DFT results

Crystal	Symmetry	Theory	Magnetic moment per atom [Bohr magnetons per atom]
CsCl-type LuPd	Pm-3m, No. 221	LAK	0.00